Simulation summary

* defective SrTiO₃ in the perovskite structure with 1 Sr vacancy and 1 Ti-site W per 8 f.u., lowest arrangement found, stress-free, space group R3, pseudocubic axes a ≤ b ≤ c: PBEsol (remark: the same calculation in PBEsol on the r2SCAN+rVV10 structure missed its lab check) ε_∞ along a 6.11, ion-clamped dielectric constant along b 6.11, optical-frequency dielectric constant for E ∥ c 6.11
* anatase TiO₂ co-doped with 1 Ba substituting for Ti and 2 interstitial H per 8 formula units, configuration: lowest energy found, stress: zero, space group: Cm, axes: ideal anatase with a ≤ b: PBEsol on r2SCAN+rVV10 geometries (remark: this method missed its lab check) ε_∞ along a 5.83, ion-clamped dielectric constant along b 5.86, optical-frequency dielectric constant for E ∥ c 5.55